DFT results

We ran DFT (r2SCAN) on the (010) surface of ZrNb2CN2 (Immm) (4.5 Å film) and found that its nearest-neighbor distance averaged over all atoms is 2.158 Å, its slab thickness d between the centres of the outermost atoms is 2.463 Å and its closest atom–atom distance is 2.123 Å.
We ran SCAN on ordered Na$_{0.5}$Li$_{0.5}$O$_4$Cl (Amm2, No. 38) (remark: doubtful: the cell isn't fully relaxed) and found that its V/N is 12.1 Å^3/atom.
We ran DFT (LDA) on an ultrathin sheet of Bi$_2$Te$_2$S (R3m, No. 160) (1 monolayer) (remark: doubtful) and found that its ionization energy is 4.70 eV.
When WMoO6 (Pmc21) is calculated with LAK (remark: doubtful: it includes the strain energy of another functional's geometry), the ΔE$_f$ is -2.25 eV atom⁻¹.
We ran PET-OMAD-S+D3(BJ) (machine-learned potential) on Te5Se (C2) and found that its V/N is 28.2 Å^3/atom.
We ran MACE-MPA-0 (machine-learned potential) on In incorporated on the Mo sublattice (In$_{Mo}$) in NbMoSe$_2$Te$_2$ (P$\bar{6}$m2, No. 187) (1 out of 4) (remark: doubtful: it includes the strain energy of another functional's geometry) and found that its ΔE$_{sub}$ is 2.72 eV.
When a (100)-oriented surface of In$_2$AlAs$_3$ (I$\bar{4}$m2, No. 119) (4.3 Å thin film) is calculated with PBE0@PBE, the calculated E$_g$^dir is 2.898 eV.
We ran DFT (PBEsol) on a (100)-oriented surface of LiMnPO$_4$ (I$\bar{4}$, No. 82) (12.1 Å thin film) and found that its nearest-neighbor distance averaged over all atoms is 1.664 Å, its slab thickness d between the centres of the outermost atoms is 11.46 Å and its closest atom–atom distance is 1.518 Å.
We ran PW91 on a (10$\bar{1}$0)-oriented surface of Co$_2$PtSi$_6$ (P$\bar{3}$m1, No. 164) (13.2 Å thin film) and found that its E$_{vac}$ − E$_F$ is 4.84 eV.
We ran MACE-MPA-0 (machine-learned potential) on Bi incorporated on the Se sublattice (Bi$_{Se}$) (next to 3 Sn) in SnPtSe$_4$ (P$\bar{3}$m1, No. 164) (1 out of 16) (remark: doubtful: it includes the strain energy of another functional's geometry) and found that its ΔE$_{sub}$ is 1.21 eV.
When a (101)-oriented surface of t-ZrO$_2$ (5.9 Å thin film) is calculated with DFT (r2SCAN), the ionization energy is 6.90 eV.
When a (100)-oriented surface of HfMoSi (Pnma, No. 62) (6.9 Å thin film) is calculated with PET-OMAD-S (machine-learned potential), the surface energy σ is 3.00 J m-2.